step from cyclo[CH(O)CHCHCHCHCH]* and O* (initial state) to cyclo[CCHCH(O)CHCHCH]* and OH* (final state) on the W(110) facet / rev-vdW-DF2 (remark: this method missed its lab check) / transition-state energy relative to the separately adsorbed reactants: 1.56 eV
decomposition of NH3* into NH2* and H* over Ru(0001) with MeCp preadsorbed at 1.9 × 10¹⁴ cm⁻², surface cell area 1.59 nm² / optB88-vdW//rev-vdW-DF2 (remark: the same calculation in rev-vdW-DF2 missed its lab check on clean surfaces' barriers) / activation energy (Ea) relative to the adsorbed reactant state: 1.09 eV / reverse activation barrier from the separately adsorbed products: 1.39 eV
amorphous gallium zinc oxide with an atomic Ga:Zn ratio of 1:2, O atom (bonded to 2 Ga and 2 Zn; to 1 Ga and 3 Zn without the defect; 3.55 Å from the defect) at an O vacancy (charge 0; the missing O was bonded to 2 Ga and 1 Zn; nearest metals Zn at 1.5 Å, Ga at 1.9 Å, Ga at 2.4 Å, Ga at 2.9 Å and Zn at 3.2 Å) / r2SCAN meta-GGA (remark: not checked against measurements; a learned potential made the glass; includes a lasting rearrangement of the glass; with the core hole its sign may differ) / initial-state ΔBE(O 1s) vs. the O mean in the defect-free film: -0.74 eV / O 1s binding energy shift in the initial-state approximation, relative to the same atom without the defect: -0.42 eV
rutile (TiO2), Co(Ti) defect, charge 0, spin 1/2, about C1 symmetry, nucleus: O with 2 Ti at 1.87 to 2.07 Å and 1 Co at 1.89 Å, 1.89 Å from the atom with the most spin / r²SCAN on HSE06 geometries (remark: a lower, rearranged state exists; in a test radical the isotropic part was over 25% off the all-electron value) / ¹⁷O hyperfine coupling (Axx + Ayy + Azz)/3: -2.44 MHz / ¹⁷O dipolar hyperfine coupling T (A∥ = a_iso + 2T): 5.60 MHz
Langmuir–Hinshelwood step SiH4* + Cl* → SiH3* + HCl* on Cl-precovered (9.2 Cl per nm²), Si-terminated TaSi2(10-12), surface cell area 1.53 nm² / r²SCAN+rVV10//rev-vdW-DF2 (remark: the same calculation in rev-vdW-DF2 missed its lab check on clean surfaces' barriers; the surface itself rearranges; an adsorbed state may be short-lived; the layer rearranges into a higher form than its reference, and a lower one may exist; the layer has a lower arrangement that the search missed; the barrier may be too high, as the path starts above the reactants' lowest state; may include a further rebuilding of the surface; the layer is metastable; only an estimate, as no saddle converged) / transition-state energy relative to the separately adsorbed reactants: 3.60 eV
otherwise clean InP(110), reaction AsH2* → AsH* + H* (decomposition of an adsorbed fragment; the group's H moves to a surface P atom that is three or more bonds from its site) at two bonded surface atoms (In-AsH2 and P-H), 1.47 nm² cell / transition-state theory on rev-vdW-DF2//r²SCAN+rVV10 (remark: r2SCAN+rVV10 missed its lab check on barriers) / log10 k (k in s⁻¹) at 400 °C: 4.3 / log10 k (k in s⁻¹) at 550 °C: 5.7 / log10 k (k in s⁻¹) at 700 °C: 6.7
Y on W's site in amorphous W36Si14N50, mean over sites / PBEsol on r²SCAN geometries (remark: not checked against measurements; a learned potential made the glass) / substitutional defect formation energy (bulk Y and bulk W reservoirs): -2.00 eV
gaseous In(OAc)3, name: tris(acetato)indium / binary-encounter-Bethe (BEB) theory on G0W0 levels//ωB97X-D3(BJ) (remark: not checked against measurements) / electron energy at which the ionization cross section peaks: 90 eV
reaction TiF4* + H* → TiF3* + HF* on Al-terminated γ-TiAl(110) precovered with 8.8 H per nm², surface cell area 1.37 nm² / rev-vdW-DF2 (remark: this method missed its lab check on clean surfaces' barriers; a lower path, on which other bonds change too, may exist; only an estimate, as no saddle converged) / transition-state energy relative to the separately adsorbed reactants: 2.34 eV / change in transition-state energy from the clean surface, with both energies relative to the gas: 0.05 eV
clean (100) surface of TiN, surface N atom (bonded to 5 Ti, and to Al of the adsorbate; level with the adsorbate-free surface's top heavy atom) beside the adsorbed product of the step AlEt3 → AlEt2* + Et*, 0.86 nm⁻² coverage / r²SCAN ΔSCF on r²SCAN+rVV10 geometries (remark: its lab check passed, but had no case like this; the product may have lower forms) / BE(N 1s) relative to the Fermi edge with single-line experimental calibration: 397.17 eV / N 1s relative binding energy (substrate line set to zero): -0.05 eV / initial-state part of BE(N 1s) − BE(substrate N 1s): -0.10 eV / core-hole screening contribution to the N 1s BE shift relative to the substrate signal: 0.05 eV
rutile SnO2, N(O)-Ta(Sn), most stable geometry for each charge state / HSE06 hybrid DFT (remark: the pair may not be bound; the supercell may bias an open shell's anisotropy; not checked against measurements) / lowest principal value of the defect elastic dipole, q = +1, Fermi energy at the valence-band maximum (expansion positive): -0.9 eV / middle eigenvalue of the elastic dipole tensor, charge state +1, EF at the valence band maximum (positive for lattice expansion): 1.5 eV / maximum eigenvalue of the elastic dipole tensor Pij for q = +1 and EF = E_VBM (positive = expansive): 2.3 eV
Ni2Si (space group Pnma), Sn impurity, Δμi ≤ 0 and vacancy E_f ≥ 0 as the only bounds on the rich limits, no limits from other compounds / RPBE on r²SCAN geometries (remark: not checked against measurements; this route is in doubt) / Ni-rich equilibrium activation enthalpy of interstitial diffusion, with its most stable site as the zero of energy: 6.36 eV / Si-rich equilibrium activation enthalpy of interstitial diffusion, with its most stable site as the zero of energy: 4.82 eV
adsorbate-free Ge(100) with buckled Ge-Ge dimers in a p(2×2) arrangement, I atom (bonded to Ge of the surface) of reacted HI (split into I (on Ge) and H (on Ge)), 0.78 nm⁻² coverage / PBEsol ΔSCF on r²SCAN+rVV10 geometries (remark: not checked against measurements; other products may be lower) / I 3d5/2 core-electron binding energy shift (ΔCEBE) relative to I bound to H in an isolated HI molecule: -3.59 eV
α-cristobalite SiO2(101) with 4.9 single silanols per nm², band of the bend of OH bonded to Si (the lower in wavenumber of 2 such; 2 modes per cell) at the reacting site before the step O-Ru(C5H5)* + HCOOH → O-Ru(O2CH)* + CpH (earlier: RuCp2 binds at O-H and loses Cp as CpH), 1.6 nm² cell / r²SCAN+rVV10 (remark: not checked against measurements) / absolute IR intensity A per cell (E-field perpendicular to the surface): 11 km/mol
perfect crystal of L12 Al3Sc, minimal cell that admits no slip, under tension along the (210) plane normal at 0 K, no transverse strain or shear, positive stress means tension / RPBE / normal stress under 0% tensile strain: 0.0 GPa / normal stress under 3% tensile strain: 4.3 GPa / normal stress under 6% tensile strain: 7.6 GPa / normal stress under 9% tensile strain: 9.6 GPa / normal stress under 12% tensile strain: 11.0 GPa / normal stress under 15% tensile strain: 12.2 GPa
InSb-I, Sr(In) defect, Δμi = 0 for all elements, relative to the elemental phases / r²SCAN+rVV10 with HSE06 band edges (remark: an unsure finite-size correction; not checked against measurements) / formation energy for EF in the middle of the band gap: 0.14 eV / ground-state defect charge for EF − EV = Eg/2: -1 e